{"formula": "Nb3TaC2S4", "case": "ultrathin sheet", "xc": "rev-vdW-DF2", "remark": "doubtful", "workfunction [eV]": 5.77}
{"formula": "Pb3S2Se", "sg": "P-3m1", "xc": "GGA-PBE", "remark": "doubtful: the gap is so narrow that the bands may be inverted", "harmonic mean of the directional hole effective masses [m_e]": 0.105}
{"formula": "4H-silicon carbide(10-10)", "case": "10.7 Å slab, dangling bonds saturated with H", "xc": "GGA-PBEsol", "EA [eV]": 2.52}
{"formula": "GeSi2N4", "sg": "Cc", "xc": "revPBE", "calculated maximum gap around the Fermi energy [eV]": 3.501, "calculated energy gap between occupied and unoccupied states [eV]": 3.501}
{"formula": "AlGa2P3(010)", "sg": "Imm2", "case": "5.8-Å-thick slab", "xc": "LDA", "remark": "doubtful: it includes the strain energy of another functional's geometry", "γ_surf [J/m^2]": 1.03}
{"formula": "MnK6O4", "sg": "P6_3mc", "case": "In substituting for Mn (In_Mn), 1/4 substitution", "xc": "GGA-PBEsol", "ΔE_sub [eV]": 0.14}
{"formula": "TaScB4", "sg": "Pmmm", "case": "neutral vacancy on the Ta sublattice (V_Ta), calculated in a cell of 24 atoms", "xc": "LDA", "average DOS within approximately ±0.4 eV of the Fermi level [states/eV per atom]": 0.201}
{"formula": "rubidium niobate (RbNbO3)", "sg": "P4mm", "case": "neutral native Rb interstitial (Rb_i), 30-atom cell, chemical potentials of the pure elements", "xc": "RPBE", "remark": "doubtful: it includes the strain energy of another functional's geometry", "defect formation energy [eV]": 3.27}